{"formula": "O vacancy with added H near the amorphous HfO2/amorphous InGa3Zn2O8 interface", "case": "0.7 Å into the a-InGa3Zn2O8 from interface 1", "xc": "HISS", "remark": "one site in one model; the passivant doesn't stay bonded at the defect; its depth differs with its charge; the same calculation in HSE06 missed its lab check", "Fermi level above the amorphous InGa3Zn2O8 VBM at which charge states +3 and +1 have equal formation energy [eV]": 3.74}
{"formula": "V_O–2H complex near the interface of a-Al2O3 on a-InGa3Zn2O8", "case": "0.7 Å into the a-Al2O3 from interface 1", "xc": "HSE06", "remark": "one site in one model; one charge is only metastable; the passivant doesn't stay bonded at the defect; includes a wider rearrangement of the stack; an unsure charge correction; this method missed its lab check", "Fermi level above the amorphous InGa3Zn2O8 VBM at which charge states +4 and +2 have equal formation energy [eV]": 3.43, "Fermi level above the amorphous InGa3Zn2O8 VBM at which charge states +4 and 0 have equal formation energy [eV]": 3.35}